A Ca-for-Ba substitution (5-fold site) in YBa2O3F in P4/nmm (1 in 8) was studied in DFT-HSE06, where its calculated widest gap near the Fermi level equals 4.858 eV and its calculated gap between filled and empty levels equals 4.858 eV.